First-principles data

With r2SCAN, we obtain for an O atom (bonded to 1 In and 3 Zn; 3.75 Å from the defect) at interstitial H (charge -1; as a hydroxyl; nearest metals Zn at 2.5 Å, In at 2.8 Å, Zn at 2.9 Å, Zn at 3.1 Å and In at 3.1 Å) in a-In-Zn-O (cation ratio In:Zn = 1:2) (remark: such values missed their lab check; a learned potential made the glass; it may ionize in a larger cell; metals trap two of the electrons, and in HSE06 such forms are almost never as stable as charge +1) a C_Q (e²qQ/h) of ¹⁷O of 1.92 MHz and a quadrupole asymmetry parameter η of 0.88.
Calculations on an O atom (bonded to 1 Ga and 2 Zn; 2.77 Å from the defect) at interstitial H (charge +1; as a hydroxyl; nearest metals Zn at 2.4 Å, Zn at 2.4 Å, Zn at 2.4 Å, Ga at 2.6 Å and Zn at 2.8 Å) in amorphous Ga-Zn oxide (Ga:Zn = 1:2) with HSE06 on r2SCAN geometries (remark: such values missed their lab check; a learned potential made the glass; includes a lasting rearrangement of the glass) yield a C_Q (e²qQ/h) of ¹⁷O of 5.57 MHz.
With r2SCAN, we obtain for an O atom (bonded to 1 Ga and 3 Zn; 3.46 Å from the defect) at an O vacancy with one H 2.3 Å away (charge -1; as H on metal; the missing O was bonded to 2 Ga and 1 Zn; the metals nearest to the vacant site are Ga at 1.6 Å, Ga at 1.8 Å, Zn at 2.5 Å, Zn at 2.9 Å and Zn at 3.3 Å) in a-Ga-Zn-O (cation ratio Ga:Zn = 1:5) (remark: such values missed their lab check; a learned potential made the glass; metals trap two of the electrons, and in HSE06 such forms are almost never as stable as charge +1; the sign means little, as η is near 1) a C_Q (e²qQ/h) of ¹⁷O of 2.54 MHz and a quadrupole asymmetry parameter η of 0.91.
With LAK on r2SCAN geometries, we obtain for an O atom (bonded to 3 In and 1 Zn; 2.77 Å from the defect) at an O vacancy holding one H (charge -1; as H on metal; the missing O was bonded to 2 In and 2 Zn; nearest metals Zn at 2.1 Å, Zn at 2.2 Å, In at 2.5 Å, In at 2.5 Å and In at 3.2 Å) in a-In-Zn-O (cation ratio In:Zn = 2:1) (remark: such values missed their lab check; a learned potential made the glass; the structure isn't a minimum in HSE06; it may ionize in a larger cell; metals trap two of the electrons, and in HSE06 such forms are almost never as stable as charge +1; includes a lasting rearrangement of the glass) a C_Q (e²qQ/h) of ¹⁷O of 2.14 MHz.
With LAK on r2SCAN geometries, we obtain for an O atom (bonded to 4 In; 3.00 Å from the defect) at an O vacancy (charge +2; the missing O was bonded to 3 In; nearest metals In at 2.1 Å, In at 2.2 Å, In at 2.4 Å, In at 2.8 Å and In at 3.3 Å) in amorphous In2O3 (remark: such values missed their lab check; a learned potential made the glass; the sign means little, as η is near 1) a C_Q (e²qQ/h) of ¹⁷O of 2.41 MHz.
With r2SCAN, we obtain for an O atom (bonded to 1 In and 3 Zn; 3.37 Å from the defect) at an O vacancy holding one H (charge +1; as H on metal; the missing O was bonded to 1 In and 3 Zn; nearest metals Zn at 1.8 Å, Zn at 2.0 Å, In at 2.4 Å, Zn at 2.5 Å and Zn at 3.0 Å) in a-In-Zn-O (cation ratio In:Zn = 1:3) (remark: such values missed their lab check; a learned potential made the glass) a C_Q (e²qQ/h) of ¹⁷O of 1.71 MHz and a quadrupole asymmetry parameter η of 0.84.
With r2SCAN, we obtain for an O atom (bonded to 1 In and 2 Zn; 3.53 Å from the defect) at an O vacancy (charge +2; the missing O was bonded to 1 In and 3 Zn; nearest metals Zn at 1.7 Å, Zn at 1.9 Å, Zn at 2.5 Å, In at 2.7 Å and Zn at 3.3 Å) in a-In-Zn-O (cation ratio In:Zn = 1:5) (remark: such values missed their lab check; a learned potential made the glass; includes a lasting rearrangement of the glass) a C_Q (e²qQ/h) of ¹⁷O of -2.99 MHz and a quadrupole asymmetry parameter η of 0.45.
Calculations on an O atom (bonded to 1 In, 1 Ga and 2 Zn at 1.90 to 2.22 Å) in amorphous InGaZnO_x (In/Ga/Zn molar ratio 4/1/1) (defect-free, melt-quenched sample 6) with HSE06 on r2SCAN geometries (remark: such values missed their lab check; a learned potential made the glass; the sign means little, as η is near 1) yield a C_Q (e²qQ/h) of ¹⁷O of -3.35 MHz.
With HSE06 on r2SCAN geometries, we obtain for an O atom (bonded to 3 In and 1 Ga; 3.22 Å from the defect) at an O vacancy (charge +2; the missing O was bonded to 1 In, 1 Ga and 1 Zn; nearest metals In at 2.1 Å, Zn at 2.3 Å, Ga at 2.6 Å, Ga at 3.7 Å and Ga at 3.9 Å) in amorphous InGaZnO_x (In/Ga/Zn molar ratio 1/2/1) (remark: such values missed their lab check; a learned potential made the glass) a C_Q (e²qQ/h) of ¹⁷O of -3.48 MHz.
Calculations on an O atom (neighbours Zn at 1.93 Å (which has 5 O), Zn at 1.95 Å (4 O), Ga at 2.05 Å (5 O), In at 2.47 Å (4 O); 3.47 Å from the defect) at an O vacancy (charge 0; the missing O was bonded to 1 In, 1 Ga and 1 Zn; nearest metals Ga at 1.5 Å, In at 1.8 Å, Zn at 2.5 Å, Ga at 3.3 Å and Ga at 3.5 Å) in amorphous InGaZnO_x (In/Ga/Zn molar ratio 1/4/1) with r2SCAN (remark: such values missed their lab check; a learned potential made the glass) yield a C_Q (e²qQ/h) of ¹⁷O of -2.48 MHz and a quadrupole asymmetry parameter η of 0.83.
Calculations on an O atom (bonded to 3 In; 3.16 Å from the defect) at an O vacancy with one H 2.2 Å away (charge -1; as H on metal; the missing O was bonded to 3 In and 1 Ga; the metals nearest to the vacant site are Ga at 1.6 Å, In at 2.2 Å, In at 2.5 Å, In at 2.5 Å and Ga at 3.4 Å) in amorphous InGaZnO_x (In/Ga/Zn molar ratio 2/1/2) with r2SCAN (remark: such values missed their lab check; a learned potential made the glass; it may ionize in a larger cell; metals trap two of the electrons, and in HSE06 such forms are almost never as stable as charge +1) yield a C_Q (e²qQ/h) of ¹⁷O of 5.68 MHz and a quadrupole asymmetry parameter η of 0.76.
With LAK on r2SCAN geometries, we obtain for an O atom (bonded to 2 In, 1 Ga and 1 Zn; 2.75 Å from the defect) at an O vacancy holding one H (charge -1; as H on metal; the missing O was bonded to 2 In, 1 Ga and 1 Zn; nearest metals Ga at 1.6 Å, In at 2.1 Å, In at 2.2 Å, Zn at 2.9 Å and Zn at 3.0 Å) in amorphous In-Ga-Zn oxide (In:Ga:Zn = 3:2:1) (remark: such values missed their lab check; a learned potential made the glass; it may ionize in a larger cell; metals trap two of the electrons, and in HSE06 such forms are almost never as stable as charge +1) a C_Q (e²qQ/h) of ¹⁷O of -3.60 MHz.